Calculated properties

thermal ALD, film: NbSi2, starting surface: NbSi2(10-12), Si-terminated, pulse sequence: NbF5, SiH2Cl2, doses: 10 Pa for 2 s then 100 Pa for 10 s, with 5 s purges
functional: a mean-field microkinetic model on optB88-vdW//rev-vdW-DF2 (worse than guessing on published processes)
remark: this model missed its lab check; some by-products' volatility is assumed; saturation is unsure, as dense layers rebuild the surface; self-limited growth; the amount may depend on the film's assumed reach
net GPC (Nb, 300 °C): 2.7 atoms/nm²
net GPC (Si, 300 °C): 5.4 atoms/nm²
net GPC (Nb, 400 °C): 2.2 atoms/nm²
net GPC (Si, 400 °C): 4.3 atoms/nm²